Simulation summary

PBE+D3(BJ) predicts that SiO2 (I41/amd, tetragonal) (remark: doubtful: it includes the strain energy of another functional's geometry) has an E − E(P43212) of 8.86 meV per atom.